Calculated properties

formula  case  theory  remark  excess energy over the rutile-type (P42/mnm) bulk crystal [meV per cation]  relative energy of the corresponding bulk phase (bulk rutile, P42/mnm, taken as zero) [meV per cation]
free-standing (001)-oriented anatase TiO2 film (I41/amd, 5 cation layers thick)  clean surface  HSE06 on r²SCAN+rVV10 geometries  not checked against measurements; these methods wrongly put other TiO2 phases below rutile  297.8  -91.7